Calculated properties

Task: estimate the PBEsol ΔSCF on r2SCAN+rVV10 geometries result for a surface Rh atom (bonded to 9 Rh, and to C of the adsorbate; 0.1 Å above the adsorbate-free surface's top heavy atom; one of 2 alike) beside intact adsorbed CF2 on bare Rh(111) (coverage 1.01 per nm²) (remark: its lab check passed, but had no case like this).
Answer: Rh 3d5/2 binding energy (referenced to the Fermi level, calibrated to one measured line) 307.03 eV and ΔEB(Rh 3d5/2) relative to the substrate line -0.19 eV